First-principles data

PBEsol gives rock-salt calcium sulfide (No. 225) (-0.75% equibiaxial strain in (001)) a hole mass (harmonic mean over directions) of 0.469 m_e, a shear modulus (Hill average) of 43.27 GPa, a Young's modulus (Hill average) of 106.2 GPa, an energy relative to the unstrained cell of 1.268 meV/atom and a mean in-plane stress, positive in tension of -1.218 GPa.